Simulation summary

With rev-vdW-DF2//r²SCAN+rVV10, we obtain for B2H6 on a suspended single layer of WS2 (not dissociated, surface concentration 0.72E14 cm-2) (remark: not checked against measurements) an adsorption energy E_ads (negative = exothermic) of -0.22 eV.

Calculations on NH3 adsorbed on the (110) face of molybdenum with an existing adlayer of 1.7 acac/nm² (1.75 nm² cell, acac: acetylacetonate) with RPBE//rev-vdW-DF2 (remark: the same calculation in rev-vdW-DF2 missed its lab check on clean surfaces; the search may have missed a lower arrangement of the layer) yield an E_ads (negative if bound) of -0.37 eV.

With HSE06-D3//r²SCAN+rVV10, we obtain for C2H6 adsorption on fluorinated bixbyite Y2O3(111), bridging F coverage 3.1 nm⁻² (not dissociated, surface concentration 0.52E14 cm-2) (remark: not checked against measurements) an adsorption energy E_ads (negative = exothermic) of -0.53 eV.

With rev-vdW-DF2, we obtain for SiH3N(CH3)2 adsorbed on Si-terminated CoSi2(111) precovered with 3.4 (EtCp) per nm² (1.49 nm² cell) (remark: this method missed its lab check on clean surfaces; the layer has a lower arrangement that the search missed) an E_ads (negative if bound) of -0.40 eV.

Calculations on MeOH adsorbed on fluorinated bixbyite In2O3(111), with 10.1 F per nm² (not dissociated, surface concentration 0.56E14 cm-2) with ωB97M-V//r²SCAN+rVV10 (remark: not checked against measurements; one of several forms of this termination) yield an adsorption energy E_ads (negative = exothermic) of -1.38 eV.

With HSE06-D3//r²SCAN+rVV10, we obtain for RuCp2 adsorbed on bare Si(111), with adatoms and rest atoms (2×2) (not dissociated, surface concentration 0.65E14 cm-2) (remark: the same calculation in r2SCAN+rVV10 missed its lab check; partly dissociated, with a bond stretched by over 18%) an adsorption energy E_ads (negative = exothermic) of -2.22 eV.

With rev-vdW-DF2//r²SCAN+rVV10, we obtain for atomic N adsorbed on β-Si3N4(0001) with 6.0 Cl and 6.0 NH per nm² (surface concentration 0.67E14 cm-2) (remark: not checked against measurements; at best metastable, as a reacted form is lower in r2SCAN+rVV10; a bond of the surface opens) an adsorption energy E_ads (negative = exothermic) of -1.44 eV and an adsorption energy relative to ½ N2 of 3.71 eV.

Calculations on WF6 adsorbed on fluorinated α-Al2O3(0001), with 5.1 terminal F and 5.1 bridging F per nm² (coverage 0.73 per nm², intact) with ωB97M-V//r²SCAN+rVV10 (remark: not checked against measurements) yield an adsorption energy E_ads (negative = exothermic) of -0.65 eV.

Calculations on Zr(CH3O)(MeCp)2(CH3) adsorbed on Si-terminated ZrSi2(021) (axes c < a < b) with RPBE//rev-vdW-DF2 (remark: the same calculation in rev-vdW-DF2 missed its lab check) yield an E_ads (negative if bound) of 0.06 eV and a formation energy referenced to solid Zr and gas-phase CH4, H2O and H2 of 13.61 eV.

Calculations on O2 adsorbed on Al/Cu-terminated η2-CuAl(001) (axes b < c < a) with optB88-vdW//rev-vdW-DF2 (remark: the same calculation in rev-vdW-DF2 missed its lab check; some starts fell apart, so it may be short-lived) yield an E_ads (negative if bound) of -3.67 eV and a formation energy ΔEf with respect to gaseous H2O and H2 of 1.10 eV.

Calculations on RhCl(PF3)2* on O-precovered Rh(211), 7.9 O nm⁻² (lateral cell area: 1.78 nm²) with RPBE//rev-vdW-DF2 (remark: the same calculation in rev-vdW-DF2 missed its lab check on clean surfaces; the surface itself rearranges; the layer rearranges into a higher form than its reference, and a lower one may exist; it may split as it lands) yield an E_ads (negative if bound) of -0.59 eV.

With optB88-vdW//rev-vdW-DF2, we obtain for Al(CH3)2Cl* on Al/Sc-terminated Al3Sc(111) precovered with 7.7 Br*/nm² (lateral cell area: 1.16 nm²) (remark: the same calculation in rev-vdW-DF2 missed its lab check on clean surfaces) an E_ads (negative if bound) of -0.63 eV.

Calculations on atomic I adsorbed on Al-terminated γ-TiAl(110) precovered with 17.5 Al per nm² (lateral cell area: 1.37 nm²) with rev-vdW-DF2 (remark: this method missed its lab check on clean surfaces) yield an E_ads (negative if bound) of -2.98 eV and a change in adsorbate binding energy from the clean surface (positive = weakened, negative = strengthened) of -0.39 eV.

Calculations on HCl on the Si-terminated PtSi(011) surface (axes b < a < c) with a precoverage of 7.6 Pt per nm² (lateral cell area: 1.58 nm²) with r²SCAN+rVV10//rev-vdW-DF2 (remark: the same calculation in rev-vdW-DF2 missed its lab check on clean surfaces; an adsorbed state may be short-lived; the layer has a lower arrangement that the search missed) yield an E_ads (negative if bound) of -0.43 eV.

Calculations on adsorbed SiH3N(CH3)2 on the Si-terminated (111) surface of C54-phase TiSi2 at a CH3CH(CH3)O precoverage of 4.4 nm⁻² (lateral cell area: 1.36 nm²) with rev-vdW-DF2 (remark: this method missed its lab check on clean surfaces; the surface itself rearranges; the layer rearranges into a lower form than its reference; an adsorbed state may be short-lived; it may split as it lands; the search may have missed a lower arrangement of the layer) yield an E_ads (negative if bound) of -0.33 eV.

Calculations on CH3 adsorbed on Ir(111) precovered with 7.8 Cl per nm² (1.03 nm² cell) with r²SCAN+rVV10//rev-vdW-DF2 (remark: the same calculation in rev-vdW-DF2 missed its lab check on clean surfaces; the layer rearranges into a higher form than its reference, and a lower one may exist; the search may have missed a lower arrangement of the layer) yield an E_ads (negative if bound) of -1.65 eV and a change in adsorbate binding energy from the clean surface (positive = weakened, negative = strengthened) of 0.51 eV.

With optB88-vdW//rev-vdW-DF2, we obtain for Ni(dmap)2 adsorbed on Al-terminated Ni2Al3(10-11) (dmap: 1-dimethylamino-2-propoxide) (remark: the same calculation in rev-vdW-DF2 missed its lab check) an E_ads (negative if bound) of -5.60 eV and an E_f [Ni(s)/CH4(g)/H2O(g)/NH3(g)/H2(g) references] of 3.95 eV.

With r²SCAN+rVV10//rev-vdW-DF2, we obtain for Ni(CO)4 adsorbed on Ni-terminated δ-Ni2Si(100) (axes b < a < c) precovered with 13.4 Si per nm² (1.05 nm² cell) (remark: the same calculation in rev-vdW-DF2 missed its lab check on clean surfaces; the surface itself rearranges) an E_ads (negative if bound) of -1.44 eV.

Calculations on SiH3Cl on the CH3O-modified TaSi2(10-12) slab (silicon termination, initial CH3O surface density 7.9 per nm²) (lateral cell area: 1.53 nm²) with RPBE//rev-vdW-DF2 (remark: the same calculation in rev-vdW-DF2 missed its lab check on clean surfaces; the surface itself rearranges; an adsorbed state may be short-lived; it may split as it lands; the layer has a lower arrangement that the search missed; the search may have missed a lower arrangement of the layer; may include a further rebuilding of the surface) yield an E_ads (negative if bound) of 0.94 eV and a change in adsorbate binding energy from the clean surface (positive = weakened, negative = strengthened) of 1.13 eV.

With rev-vdW-DF2, we obtain for CH3CH2OH adsorbed on Ru(0001) precovered with 9.8 O per nm² (1.02 nm² cell) (remark: this method missed its lab check on clean surfaces) an E_ads (negative if bound) of -1.17 eV and a change in adsorbate binding energy from the clean surface (positive = weakened, negative = strengthened) of -0.33 eV.

Calculations on OH* on clean W2N(001) (tetragonal, β-Mo2N prototype) (not dissociated, surface concentration 0.68E14 cm-2) with RPBE (remark: the same calculation in r2SCAN+rVV10 missed its lab check; the clean slab may have lower forms; the surface is metastable, as it has a lower form; a bond of the surface opens) yield an adsorption energy E_ads (negative = exothermic) of -3.73 eV.

Calculations on SiCl2 on the Si-terminated (110) surface of Mo3Si precovered with 4.4 Cl/nm² (lateral cell area: 1.35 nm²) with r²SCAN+rVV10//rev-vdW-DF2 (remark: the same calculation in rev-vdW-DF2 missed its lab check on clean surfaces) yield an E_ads (negative if bound) of -2.90 eV and a change in adsorbate binding energy from the clean surface (positive = weakened, negative = strengthened) of -0.23 eV.

Calculations on SiHCl3 on NiSi(111) with mixed Ni/Si termination and a Me-amd precoverage of 1.9 per nm² (1.54 nm² cell, Me-amd: N,N'-dimethylacetamidinate) with r²SCAN+rVV10//rev-vdW-DF2 (remark: the same calculation in rev-vdW-DF2 missed its lab check on clean surfaces) yield an E_ads (negative if bound) of -0.63 eV.

With RPBE-D3//r²SCAN+rVV10, we obtain for MoCl5 adsorbed on α-cristobalite SiO2(101) with 4.9 Si-CH3 per nm² (not dissociated, surface concentration 0.61E14 cm-2) (remark: not checked against measurements; at best metastable, as a reacted form is lower in r2SCAN+rVV10) an adsorption energy E_ads (negative = exothermic) of -0.45 eV.